crystal  space group  method  electronic permittivity by r2SCAN
In10MgSe10S6  Cm  DFT-r2SCAN  7.67